Compound  Symmetry  System  Theory  Remark  Surface energy per unit area [J/m^2]
Ti6Ga2C  P-3m1  (10-10) surface  r2SCAN meta-GGA  -  1.83
(111)-oriented Ba24CrZr5O36 surface  P-1  -  r2SCAN meta-GGA  may be polar  0.73
Bi3B5O12  Pnma  (001) surface  r2SCAN+rVV10  -  0.57
(131)-oriented VCr2C2 surface  Cmcm  -  r2SCAN+rVV10  -  2.76
(001)-oriented ScGe surface  Fm-3m  -  r2SCAN meta-GGA  -  0.85
(112)-oriented CeMoN2 surface  Pnma  -  r2SCAN meta-GGA  -  1.60
(111)-oriented LuNiO3 surface  Pnma  -  r2SCAN meta-GGA  -  1.52
calcium ferrite-type CaAl2O4  Pnma  (100) surface  r2SCAN meta-GGA  -  1.45
(10-12)-oriented Zr5Sb3N surface  P63/mcm  -  r2SCAN meta-GGA  -  1.18
PbSn7  P-43m  (100) surface  r2SCAN meta-GGA  -  0.58
(100)-oriented inverse perovskite Ba3PbO surface  -  -  r2SCAN+rVV10  -  0.75
(0001)-oriented Ag2PtF6 surface  R-3  -  r2SCAN+D4  -  0.19